First-principles data

Calculations on the (1 0 1) surface of Pd-Cu compound Pd3Cu2 (space group P4/mmm, #123) (thickness t = 10.8 Å) with HSE06 (remark: doubtful) yield a density of states within about 0.2 eV of the Fermi level of 0.418 states/eV per atom.

With LDA+U+SOC, we obtain for a (001)-oriented film of Sr-Mg-Zn compound SrMgZn (around 8 Å in thickness, indices relative to the ordered structure's axes, outermost Sr exchanged for Ba) a density of states within about 0.2 eV of the Fermi level of 0.819 states/eV per atom.